{"formula": "tetragonal B2 Cu1 Rh5 Sc2", "sg": "P4/mbm", "case": "C-on-B substitution, 1 in 8", "xc": "DFT (PBEsol)", "substitution energy E_sub [eV]": 1.71}
{"formula": "In2SiS2Se", "sg": "P-1", "case": "sheet, 2 layers", "xc": "HSE06 hybrid DFT", "ionisation energy [eV]": 4.92}
{"formula": "Ca2MgPt4Ge3", "sg": "C222", "case": "Au substituting for Pt (site 2 of 3), 1 in 12", "xc": "PET-OMat-S (machine-learned potential)", "remark": "doubtful", "substitution energy E_sub [eV]": 0.96}
{"formula": "MnCoSn4", "case": "(100) film, about 10 Å thick, with Al for the outermost Sn", "xc": "r2SCAN meta-GGA", "net magnetic moment μ [Bohr magnetons per atom]": 0.83}
{"formula": "orthorhombic lutetium orthoaluminate", "case": "(001)-oriented surface, 10.2 Å film", "xc": "HSE06 hybrid DFT", "electron affinity χ [eV]": 2.24}
{"formula": "cubic Mo1 Rh1 Ta1 Ti1", "sg": "F-43m", "case": "(110)-oriented surface, 4.4 Å film", "xc": "r2SCAN+SOC", "vacuum work function [eV]": 4.36}
{"formula": "HfSnGe2O8", "sg": "Imm2", "case": "neutral H interstitial, 36-atom cell", "xc": "rev-vdW-DF2", "calculated maximum bandgap in the neighbourhood of the Fermi energy [eV]": 1.527, "calculated HOMO-LUMO gap [eV]": 0.000}
{"formula": "tetragonal Co4 Hf3 Nb2 V3", "sg": "I4/mmm", "xc": "DFT (PBEsol)", "remark": "doubtful", "alloy formation enthalpy from the P4/mmm parent compounds V3NbCo2 and Hf3NbCo2 [meV atom⁻¹]": 60.66}
{"formula": "monoclinic ordered W1.5Mo0.5TaAl", "sg": "Pm", "xc": "HSE06 hybrid DFT", "compression modulus [GPa]": 241}
{"formula": "orthorhombic Bi1 Cl1 F2", "sg": "Cmcm", "case": "(001)-oriented surface, 10.8 Å film", "xc": "HSEsol", "calculated smallest direct gap [eV]": 4.541}
{"formula": "tetragonal Nb1 Sb1 Ta2", "sg": "P4_2/mmc", "case": "Mo-on-Nb substitution, 1 in 8", "xc": "DFT (PBEsol)", "DOS within ~0.4 eV of E_F [states/eV per atom]": 0.477}
{"formula": "PbSnS2", "sg": "C2/m", "case": "(010) surface, 6.2 Å film", "xc": "DFT-LDA", "calculated smallest direct gap [eV]": 0.525}
{"formula": "InGaSSe", "sg": "P2/m", "case": "Pb substituting for In, 1 in 8", "xc": "DFT (PBEsol)", "substitution energy E_sub [eV]": 1.00}
{"formula": "tetragonal Al2 In1 Ti3", "sg": "P4/mmm", "case": "(110)-oriented surface, 8.1 Å film", "xc": "r2SCAN+D3(BJ)-ATM", "γ_surf [J m⁻²]": 1.86}
{"formula": "blossite (copper(II) pyrovanadate)", "case": "(010)-oriented surface, 5.1 Å film", "xc": "HISS", "remark": "not the ground state", "electron affinity χ [eV]": 5.28}
{"formula": "hexagonal N2 Ta1 Y1", "sg": "P6_3/mmc", "xc": "PET-MAD-S 1.6 (machine-learned potential)", "C44 [GPa]": 157.9, "isotropic Poisson ratio (VRH)": 0.225, "longitudinal acoustic velocity (polycrystalline average) [km/s]": 6.574, "v_t (polycrystal) [km/s]": 3.915, "Debye temperature from elastic constants [K]": 561.3}
{"formula": "rhombohedral ordered In3Se3.75S0.25", "sg": "R3m", "xc": "rVV10", "DOS within ~0.4 eV of E_F [states/eV per atom]": 0.208}
{"formula": "monoclinic Cr1 P1 S3 Te1", "sg": "C2/m", "xc": "DFT-LDA", "maximum site-projected spin moment [Bohr magnetons]": 2.611}
{"formula": "Sn2GeC", "sg": "C2/m", "xc": "DFT (PBEsol)", "DOS within ~0.4 eV of E_F [states/eV per atom]": 0.167}
{"formula": "tetragonal ordered In0.4Ga0.4Al0.2As", "sg": "I-4m2", "xc": "HSE06 hybrid DFT", "ΔH_f [eV per atom]": -0.44}
{"formula": "cubic Ir7 W1", "sg": "Fm-3m", "case": "neutral vacancy on the Ir sublattice (next to 12 Ir), 32-atom cell, Ir-rich", "xc": "SevenNet-l3i5 (machine-learned potential)", "defect formation energy [eV]": 1.27}
{"formula": "tetragonal B5 N4 P1", "sg": "I-4", "case": "(100)-oriented surface, 12.1 Å film", "xc": "DFT-LDA", "electron affinity χ [eV]": 4.65}
{"formula": "La2PdCu3Al4", "sg": "C222", "case": "Ag substituting for Cu (4-fold site), 1 in 9", "xc": "HSE06 hybrid DFT", "remark": "doubtful: it includes the strain energy of another functional's geometry", "substitution energy E_sub [eV]": 0.02}
{"formula": "monoclinic In2 O7 Ti2", "sg": "C2/m", "xc": "DFT (PBEsol)", "Debye temperature from elastic constants [K]": 417.2}
{"formula": "monoclinic Ag2 Se1 Te2", "sg": "C2/m", "case": "(100)-oriented surface, 10.4 Å film", "xc": "DFT (PBEsol)", "γ_surf [J m⁻²]": 0.43}
{"formula": "trigonal Ge1 In1 Te3", "sg": "P-31m", "xc": "r2SCAN+D3(BJ)", "calculated smallest direct gap [eV]": 1.012}
{"formula": "rhombohedral Cd2 Hg1 O3", "sg": "R-3m", "xc": "MACE-MPA-0 (machine-learned potential)", "VRH shear modulus G [GPa]": 17.80, "aggregate Young's modulus Y (VRH) [GPa]": 50.15, "isotropic Poisson ratio (VRH)": 0.409}
{"formula": "monoclinic As1 S5 Zr4", "sg": "C2/m", "xc": "HSE12s", "DOS within ~0.4 eV of E_F [states/eV per atom]": 0.353}
{"formula": "monoclinic Bi1 S1 Te1", "sg": "C2/m", "case": "(110)-oriented surface, 4.1 Å film", "xc": "r2SCAN meta-GGA", "ionisation energy [eV]": 4.11}
{"formula": "wolframite-type indium orthovanadate", "case": "Pb-on-In substitution, 1 in 4", "xc": "DFT (PBEsol)", "substitution energy E_sub [eV]": 1.87}
{"formula": "rock-salt InAs", "sg": "Fm-3m", "case": "Ge substituting for In, 1 in 16", "xc": "SOGGA", "remark": "doubtful: it includes the strain energy of another functional's geometry", "substitution energy E_sub [eV]": 0.18}
{"formula": "Ir1 W1", "case": "(110)-oriented film, about 8 Å thick", "xc": "TASK", "vacuum work function [eV]": 4.12}